Computed values

The reaction Ru(tmm)(CO)3 → Ru(tmm)(CO)2* + CO* (Ru(tmm)(CO)3 = tricarbonyl(trimethylenemethane)ruthenium) at a full inhibitor layer of methanethiol (bound by MeSH → CH3S* + ½ H2; 6.3 per nm²), less one molecule per cell, on bare ruthenium(0001) (at a gas pressure of 10 Pa, in a 1.57 nm² simulation cell) was studied in transition-state theory on rev-vdW-DF2//r²SCAN+rVV10 (remark: not checked against measurements; a spectator ligand has slipped on or left its metal; from a constrained structure, not a true saddle; the inhibitors move aside, over an unknown barrier; the top may be a constrained point on the way into the layer; with estimated vibrations), where its log10 of the site-normalized net reaction rate in s⁻¹ at 150 °C, with competing channels neglected equals -13.9, its log10 of the site-normalized net reaction rate in s⁻¹ at 250 °C, with competing channels neglected equals -11.5 and its log10 of the site-normalized net reaction rate in s⁻¹ at 350 °C, with competing channels neglected equals -9.9. Within RPBE + transition-state theory with r²SCAN vibrations, the Si vacancy on Si-terminated CsCl-type RuSi(210) (ideal cut, lowest-energy termination) (remark: the same calculation in r2SCAN missed its lab check on pure metals' adatoms; this ideal face wouldn't be stable in equilibrium) is found to have a log10 of the defect diffusivity along [001] in cm²/s at 300 °C of -10.4, a decimal logarithm of the thickness-weighted surface mass diffusivity δD in cm³/s at 100 °C, [001] direction, in the stoichiometric crystal of -26.8, a decimal logarithm of the thickness-weighted surface mass diffusivity δD in cm³/s at 300 °C, [001] direction, in the stoichiometric crystal of -21.0 and a decimal logarithm of the thickness-weighted surface mass diffusivity δD in cm³/s at 400 °C, [001] direction, in the stoichiometric crystal of -19.3. Within scalar-relativistic r²SCAN, an isolated neutral Cl–Co atom pair (lowest electronic state found, unrestricted calculation) is found to have a ⟨S²⟩ at 0.2 Å of 0.00, a ⟨S²⟩ at 0.25 Å of 0.00, a ⟨S²⟩ at 0.3 Å of 6.01, a ⟨S²⟩ at 0.35 Å of 0.00, a ⟨S²⟩ at 0.4 Å of 0.00 and a ⟨S²⟩ at 0.45 Å of 0.00. N on O's site in amorphous In-Ga-Zn oxide (In:Ga:Zn = 1:1:2) (at an O site originally bonded to Ga at 1.92 Å, Zn at 1.94 Å, Zn at 2.03 Å, In at 2.20 Å) was studied in r2SCAN meta-GGA (remark: a learned potential made the glass; not checked against measurements, and a related check on crystals missed; the RPA puts such levels lower in energy; one site in one model), where its (1+/1-) defect level below the bottom of the conduction band equals 0.77 eV. substitutional Mg on an In site with added H near the amorphous Al$_{2}$O$_{3}$/amorphous In$_{3}$GaZn$_{2}$O$_{8}$ interface (distance from interface 1 into the amorphous In$_{3}$GaZn$_{2}$O$_{8}$: 2.4 Å) was studied in r2SCAN meta-GGA (remark: one site in one model; shallow levels aren't counted), where its energetically favored charge state with the Fermi level at the top of the valence band of amorphous In$_{3}$GaZn$_{2}$O$_{8}$ equals 2 e and its stable charge state with the Fermi level at the conduction band minimum of a-In$_{3}$GaZn$_{2}$O$_{8}$ equals 0.00 e. An O atom (bonded to 4 Zn; 2.93 Å from the defect) at an O vacancy (charge 0; the missing O was bonded to 3 In and 2 Zn; nearest metals In at 1.5 Å, Zn at 2.2 Å, Zn at 2.3 Å, In at 2.6 Å and In at 2.6 Å) in amorphous In-Zn oxide (In:Zn = 1:5) was studied in LAK on r²SCAN geometries (remark: such values missed their lab check; a learned potential made the glass), where its C_Q (e²qQ/h) of ¹⁷O equals 3.27 MHz. Within HSE06 on r²SCAN geometries, a Zn atom (bonded to 4 O; 2.96 Å from the defect) at interstitial H (charge -1; as H on metal; nearest metals Zn at 1.8 Å, Zn at 1.9 Å, In at 2.1 Å, Zn at 2.9 Å and Zn at 3.0 Å) in amorphous InZnO_x (In/Zn = 1/3) (remark: such values missed their lab check; a learned potential made the glass; usually not the lowest form at this charge) is found to have a ⁶⁷Zn NQCC (C_Q) of -28.4 MHz. The reaction O-H* + HfCp(NMe2)3 → O-Hf(C5H5)(NMe2)2* + HNMe2 (HfCp(NMe2)3 = (cyclopentadienyl)tris(dimethylamido)hafnium) at a full inhibitor layer of 3-hexyne (bound by hexyne + H* → C6H11*; 2.5 per nm²) on amorphous HfO2 with 6.7 OH per nm² (1.19 nm² cell) was studied in r²SCAN+rVV10 (remark: a surface atom is drawn up, over an unknown barrier; an unconfirmed saddle; one patch of a glass that a learned potential made), where its QTAIM charge of the reacting O atom at the transition state equals -1.29 e, its QTAIM charge of the reacting H atom at the transition state equals 0.57 e, its QTAIM charge of the reacting Hf atom at the transition state equals 2.40 e and its QTAIM charge of the reacting N atom at the transition state equals -1.24 e. Within B2GP-PLYP-D3(BJ)//ωB97X-D3(BJ), gaseous LaMe (name: methyllanthanum) (remark: not checked against measurements; not a one-electron transition, so may not be a spectrum's first strong band) is found to have a vertical ionisation energy (VIE) of 5.49 eV. The reaction O-WF5* + H2O → O-WF4(OH)* + HF (co-reactant's ligand exchange; following O-H* + WF6 → O-WF5* + HF; the grafted W is bonded to one O and one OH of the surface) on OH-covered a-InGaZnO$_{4}$ with 6.9 OH nm⁻² (cell cross-section 1.16 nm² parallel to the surface) was studied in HSE06-D3(BJ)//r²SCAN+rVV10 (remark: r2SCAN+rVV10 missed its lab check on barriers; one patch of a glass that a learned potential made), where its activation energy with respect to the adsorbed reactant equals 1.10 eV, its ΔE‡ measured from the infinitely separated reactants equals 0.28 eV and its reverse barrier height with respect to the products in their adsorbed state equals 0.70 eV. The etch step (*N)2(*NH)Si(NH2) + HBr(g) → (*N)2(*NH)SiBr + NH3(g) (HBr replacing NH2) on β-Si3N4(0001) with 6.0 NH2 and 6.0 NH per nm² (1.50 nm² cell) was studied in ωB97M-V//r²SCAN+rVV10 (remark: r2SCAN+rVV10 missed its lab check on barriers; a higher saddle may lie on the way; the saddle covers only a later part of the step), where its barrier height measured from the initial state of the reaction path equals 1.87 eV and its relative energy of the transition state, with the separated reactants as zero equals 0.79 eV. Within DFT (PBEsol), He at an interstitial site (He$_{\mathrm{i}}$) in C54 titanium disilicide (at the energy minimum of the migration path) (remark: a rival form or path lies close; not checked against measurements) is found to have a lowest eigenvalue of the elastic dipole tensor (positive for lattice expansion) of 6.8 eV, a second-largest principal component of the elastic dipole tensor (positive if the defect expands the lattice) of 9.2 eV and a largest eigenvalue of the defect force-dipole tensor (positive when the defect expands the lattice) of 11.8 eV. Within r²SCAN ΔSCF on r²SCAN+rVV10 geometries, a C atom (bonded to 2 N, and to Si of the surface) of intact adsorbed 1,3-dimethylimidazol-2-ylidene on Si$_{0.5}$Ge$_{0.5}$(100)-(2×1) slab whose dimer atoms each carry one H (adsorbed at an areal density of 0.82/nm²) (remark: one random arrangement of the alloy; at best metastable, as a reacted form is lower; a bond of the surface opens; less sure, as electrons probably drifted into a level that the hole pulls down) is found to have a C 1s BE (vs. E$_{vac}$ of the adsorbate-free surface, one-point calibration to experiment) of 291.80 eV. A Si dopant on a Se site (Si$_{\mathrm{Se}}$) in 2H-tungsten diselenide was studied in HSE06 hybrid DFT, where its nearest-neighbour distance d$_{NN}$ of Si (neighbour: W), charge 0 equals 2.39 Å and its off-center distance of the Si dopant, charge state 0 equals 0.29 Å. Ag on W's site in WN (Pm-3m) (rich limits set by the pure elements or spontaneous vacancies, ignoring other compounds) was studied in PBEsol on r²SCAN geometries (remark: not checked against measurements), where its E$_{sol}$(Ag), W-rich, μ_Ag = E$_{bulk}$(Ag) equals 4.66 eV and its E$_{sol}$(Ag), N-rich, μ_Ag = E$_{bulk}$(Ag) equals 3.56 eV. the aqueous cleavage of the Si-C bond of Si(OH)3-C≡CH (a cluster model of a low-k film, as made or after a plasma) by water (3 further explicit waters, in pure water, an alternative to the lowest path found, associative path) was studied in ωB97M-V/C-PCM//B3LYP-D4 (remark: this method missed its lab check), where its Δ‡G at 25 °C (greatest increase from the reactants or any preceding local minimum) equals 114.2 kJ/mol. Within r²SCAN-D4//ωB97X-D3(BJ), the gas-phase ligand substitution of TaI$_{5}$ with SiH$_{3}$N(CH$_{3}$)$_{2}$, giving Ta(N(CH$_{3}$)$_{2}$)I4 and releasing SiH$_{3}$I (remark: not checked against measurements) is found to have a molar reaction enthalpy Δ$_{r}$H at T = 298 K of -41.6 kJ/mol. An O atom (bonded to 1 In and 2 Ga at 1.81 to 2.07 Å) in amorphous InGaO_x (In/Ga = 1/5) (pristine, quenched model 2) was studied in LAK on r²SCAN geometries (remark: such values missed their lab check; a learned potential made the glass), where its C_Q (e²qQ/h) of ¹⁷O equals 4.95 MHz. Within r²SCAN+rVV10, a slab model of the monoclinic ZrO$_{2}$ (111) surface (P21/c, free-standing, 5 cation layers) (49 Å² surface cell, 5 H$_{2}$O added to each of the top and bottom faces) (remark: the same calculation in HSE06 missed its lab check; some molecules are loosely bound and turn easily; sensitive to the arrangement of H; the k-mesh can miss a band edge) is found to have an E$_{vac}$ − E$_{VBM}$(bulk) averaged over both surfaces of 5.50 eV. gaseous NbFCl2⁻ (anion of: dichlorofluoroniobium) was studied in ωB97M-V//ωB97X-D3(BJ), where its 2S+1 (ground state) equals 4. 6-atom Co nucleus on a Ti(0001) substrate (lowest-energy isomer identified, without surface reaction) was studied in r²SCAN+rVV10 (remark: this method missed its lab check; a larger cell may hold a lower, longer shape; the slab's magnetism may be an artefact; its magnetic state differs between methods), where its −E$_{form}$ per atom of the adsorbed cluster, relative to isolated adatoms (positive = stable) equals 0.37 eV, its energy cost of splitting off one atom as an isolated adatom equals 0.66 eV, its average binding energy per atom of the supported cluster, free-atom reference (positive = bound) equals 4.53 eV, its E$_{frag}$ (4 + 2 atoms, fragments adsorbed) equals 0.51 eV and its E$_{frag}$ (3 + 3 atoms, fragments adsorbed) equals 0.56 eV. the gas-phase dissociative electron attachment e⁻ + RhOBr → RhBr⁻ + O was studied in CCSD(T)//ωB97X-D3(BJ) (remark: not checked against measurements; some of this molecule's thresholds have a large triples correction; spin-contaminated), where its thermochemical threshold E$_{th}$(0 K) equals 2.27 eV. amorphous SiO2 of low density was studied in r²SCAN+rVV10 (remark: the glass is a bond-switching model), where its mass density, ρ equals 1.97 g/cm3. Al_Ti in the TiN(001)/a-SiO$_{2}$/TiN(001) stack with 1.7 excess O per nm² (site in the electrode's interface layer (interface 1), CN(N) = 5, 8.6×10¹³ cm⁻²) was studied in LAK (remark: one site in one model; only its sign was checked against measurements), where its ΔΦ$_{B}$,n (> 0 when the effective work function increases) equals 0.00 eV. Within ωB97M-V//ωB97X-D3(BJ), the gas-phase dissociative electron attachment e⁻ + RhCp(C2Me2) → Rh(C2Me2) + Cp⁻ (C2Me2: 2-butyne) (remark: not checked against measurements) is found to have a thermochemical threshold E$_{th}$(0 K) of 1.92 eV. One NH3 molecule in amorphous SiOCN with 11% H (modelled as Si40O40N18C10H14) (at one cell's lowest site, centred 2.25 Å from the nearest atom of the undisturbed glass, closest contact H to O 2.10 Å) was studied in r²SCAN+rVV10 (remark: not checked against measurements; the glass is a bond-switching model), where its E$_{sol}$ (vs. free gas, < 0 if bound) equals -0.65 eV and its E$_{sol}$(with ZPE) − E$_{sol}$(without ZPE) equals 0.07 eV. An O atom (neighbours Zn at 2.03 Å (which has 4 O), In at 2.12 Å (6 O), In at 2.14 Å (5 O), Zn at 2.23 Å (4 O); 3.64 Å from the defect) at an O vacancy holding two H (charge 0; as two H on metals; the missing O was bonded to 2 In, 1 Ga and 1 Zn; nearest metals In at 2.1 Å, In at 2.1 Å, Ga at 2.3 Å, Zn at 2.8 Å and Ga at 3.3 Å) in amorphous In-Ga-Zn oxide (In:Ga:Zn = 3:1:2) was studied in LAK on r²SCAN geometries (remark: such values missed their lab check; a learned potential made the glass; includes a lasting rearrangement of the glass), where its C_Q (e²qQ/h) of ¹⁷O equals 2.36 MHz and its EFG asymmetry parameter η equals 0.55. SiH$_{2}$OC(CH$_{3}$)(CHC(CH$_{3}$)(O))* → acac* + SiH$_{2}$* on the Si-terminated (011) surface of MnP-type RhSi (b < a < c) (acac: acetylacetonate) was studied in rev-vdW-DF2 (remark: this method missed its lab check), where its activation energy from the adsorbed reactant equals 1.18 eV. Within ωB97M-V/C-PCM//B3LYP-D4, HF-promoted Si–N hydrolysis of the silicon nitride model cluster Si(NHSiH$_{3}$)$_{2}$F-NHSiH$_{3}$ in water (3 additional explicit water molecules, 1 M etchant, associative mechanism) (remark: this method missed its lab check) is found to have a Gibbs energy ΔG of the Si–N bond-breaking transition state TS3 at 25 °C referenced to infinitely separated reactants of 34.7 kJ/mol and a ΔG$_{PC}$ relative to isolated reactants (T = 25 °C) of -5.8 kJ/mol. anion bond dissociation (BiF⁻ → F + Bi⁻, gas phase) was studied in ωB97M-V//ωB97X-D3(BJ) (remark: not checked against measurements), where its dissociation energy at 0 K equals 4.28 eV. an isolated neutral H–Ag atom pair (lowest state found, classical two-body scattering using the repulsive portion of V(R), COM collision energy) was studied in scalar-relativistic PBE0 (remark: not checked against measurements), where its transport cross section at 100 eV equals 1.02 Å², its transport cross section at 300 eV equals 0.512 Å², its transport cross section at 1000 eV equals 0.188 Å² and its transport cross section at 3000 eV equals 0.0600 Å². Within r2SCAN meta-GGA, a Hf dopant on a B site (Hf$_{\mathrm{B}}$) in cubic boron nitride (in the q = +1 charge state) is found to have an isotropic on-site force constant of Hf of 46.7 eV/Å².